At the RPA@r2SCAN level, AgAu [Pmma] shows a mixing enthalpy (reference states: Au and Ag, both in space group P63/mmc) of -50.80 meV atom⁻¹.